| crystal | space group | functional | phonon-limited resistivity at 300 K [μΩ cm] |
|---|---|---|---|
| trigonal strontium digermanide | - | DFT-PBEsol | 45 |
| LaAgIn5 | P4/mmm | DFT-r2SCAN | 23 |